{"formula": "CH₃O adsorbed on a (101̄5) ruthenium surface already carrying 1.8 ethylcyclopentadienyl ligands per square nanometer", "case": "1.69 nm² surface supercell", "xc": "RPBE//rev-vdW-DF2", "remark": "the same calculation in rev-vdW-DF2 missed its lab check on clean surfaces", "E_form (ref. CH₄(g), H₂O(g), H₂(g)) [eV]": 0.86}